Formula & Symmetry & Case & Method & Result \\
\hline
Sn6C5Ge & P3m1, no. 156 & boron on the carbon site (B_C) (site 5 of 5), site fraction 1/15 & r²SCAN+rVV10 & electronic DOS in a window of about ±0.4 eV centered on the Fermi energy 0.050 states/eV per atom \\
SiGe5C6 & P31m, no. 157 & - & GFN1-xTB (tight binding) & hardness (Vickers, empirical estimate) 17.15 GPa; longitudinal wave speed c_L in a polycrystal 7.799 km/s; isotropic aggregate V_S 4.650 km/s; θ_D^el 665.6 K \\